{"formula": "CsNaPo", "sg": "P4/nmm", "case": "(100) surface, 8.0 Å film", "xc": "PBEsol", "surface energy γ [J m⁻²]": 0.28}
{"formula": "La3Co2Ge4", "sg": "C2/m, #12", "case": "(010)-oriented surface, 8.3 Å thick", "xc": "PBEsol", "surface energy γ [J m⁻²]": 1.41}